PBEsol gives BaCa₂PN in Cc, monoclinic a net magnetic moment of 0.00 μB per atom. r2SCAN+rVV10 gives RbBaSb in P63/mmc a net magnetic moment of 0.00 μB per atom. r2SCAN gives ZrBeB in I41md a net magnetic moment of 0.00 μB per atom. r2SCAN+rVV10 predicts that Cs₂S in P-3m1, trigonal has a net magnetic moment of 0.00 μB per atom. r2SCAN predicts that RbCu₄PoS₂ in P4mm, tetragonal has a net magnetic moment of 0.00 μB per atom. r2SCAN gives SrAg₂S₂ in P-3m1, trigonal a net magnetic moment of 0.00 μB per atom. PBE predicts that CaNd₃ON₃ in P4/mmm, tetragonal (remark: 4f moments left out) has a net magnetic moment of 0.00 μB per atom. r2SCAN+rVV10 predicts that Cs₂ZrTe₂S in Cmc2₁, orthorhombic has a net magnetic moment of 0.00 μB per atom. r2SCAN predicts that KCaBe₄As₄ in Cmmm, orthorhombic has a net magnetic moment of 0.00 μB per atom. optB86b-vdW gives (H₃O)NO₃ in R3, rhombohedral a net magnetic moment of 0.00 μB per atom. r2SCAN+rVV10 predicts that (HF)₂(CO₂) in Cm, monoclinic has a net magnetic moment of 0.00 μB per atom. r2SCAN predicts that CaAg2 in P63/mmc has a net magnetic moment of 0.00 μB per atom. r2SCAN predicts that CaMoB₄ in P6/mmm, hexagonal has a net magnetic moment of 0.00 μB per atom. r2SCAN+rVV10 predicts that LiBaLaCl₆ in P3, trigonal has a net magnetic moment of 0.00 μB per atom. r2SCAN+rVV10 gives paraelectric LiTaO₃ a net magnetic moment of 0.00 μB per atom. r2SCAN+rVV10 gives Ba₂PdTiO₅ in P4/mmm, tetragonal a net magnetic moment of 0.00 μB per atom. r2SCAN gives SrLa2Ta2N6 in I4/mmm a net magnetic moment of 0.00 μB per atom. r2SCAN gives TlLaO₂ in R-3m, rhombohedral a net magnetic moment of 0.00 μB per atom. r2SCAN+rVV10 predicts that K2MgGeSe4 in I-42m has a net magnetic moment of 0.00 μB per atom. vdW-DF3-opt2 predicts that CaSnS₂ in R-3m, rhombohedral has a net magnetic moment of 0.00 μB per atom. r2SCAN gives Li₂Pt₂Sn in P3m1, trigonal a net magnetic moment of 0.00 μB per atom. r2SCAN+rVV10 gives příbramite (CuSbSe2) in Pnma a net magnetic moment of 0.00 μB per atom. r2SCAN+rVV10 gives 2H-NbS₂ a net magnetic moment of 0.00 μB per atom. r2SCAN gives LiCdIn in Pmma, orthorhombic a net magnetic moment of 0.00 μB per atom.